When Pb₂BiPO₆ (space group No. 123) is calculated with MACE-MPA-0 (machine-learned potential) (remark: without LO-TO splitting), the top optical phonon is 995 cm⁻¹. We ran DFT (LDA) on a two-dimensional structure of Re₃Se₅S (remark: doubtful: it includes the strain energy of another functional's geometry) and found that its energy of formation is -0.2 eV per atom. We ran revTPSS on double perovskite La₂CrFeO₆ (space group No. 148) (-3% strain along the [0001] axis, no transverse cell relaxation) (remark: not the ground state) and found that its net moment is 0.5 μB per atom. When InNbC₂ (space group No. 186) is calculated with DFT-r2SCAN, the mean electron mass is 0.43 electron masses. We ran DFT-PBEsol on a two-dimensional structure of TiSiTe (remark: without LO-TO splitting) and found that its top optical phonon is 365 cm⁻¹. When MgZn₃GeO₆ (space group No. 160) is calculated with DFT-PBE, the volume is 12 Å³ per atom. We ran DFT-PBEsol on TaNb3N4 (space group P-6m2) (+0.75% uniaxial strain along [0001]) and found that its mean transverse strain is -0.134 %. When Al₄PAs₃ (space group No. 25) ((001) biaxial strain, ε = +3%) is calculated with DFT-PBEsol (remark: doubtful), the mean electronic relative permittivity is 9.466 and the long-wavelength refractive index (mean over directions) is 3.077. When Zr₂NTe (space group No. 123) is calculated with optB88-vdW, the calculated band gap is 0.0 eV. When L12 Fe₃Au is calculated with DFT-PBE (remark: without LO-TO splitting), the top optical phonon is 269 cm⁻¹. We ran DFT-PBEsol on a two-dimensional structure of As (ΔL/L0 = +3% along the in-plane direction orthogonal to a shortest lattice vector, other dimensions clamped) and found that its mean electron mass is 0.05 electron masses. We ran DFT-PBEsol on ZrSiC₂ (space group No. 186) (-3% biaxial strain parallel to (101̄0), zero out-of-plane strain) (remark: doubtful: the k-points may have missed a band edge, or a crossing of bands) and found that its hole mass (harmonic mean over directions) is 0.227 m_e. We ran WC on WMoS₃Se (space group No. 156) (+1% biaxial strain parallel to (0001), zero out-of-plane strain) and found that its calculated band gap is 0.7 eV. Experimentally, Al0.5In0.5N (alloy, wurtzite, P63mc) has an optical gap of 2.56 eV (film, sputtered on sapphire, degenerate n-type 10^20-10^21 cm-3, Burstein-Moss shifted). We ran PBE+D3(BJ) on InAlN₂ (space group No. 156) (uniaxial strain ε = +2.25% along [11̄00]) and found that its calculated smallest direct gap is 0.943 eV. We ran DFT-PBE on Nb₂CN (space group No. 44) and found that its density of states within about 0.2 eV of the Fermi level is 0.522 states/eV per atom and its mean Fermi velocity is 3.344 10⁵ m/s. We ran DFT-PBE on ZrSO₅ (space group No. 62) and found that its calculated band gap is 3.8 eV.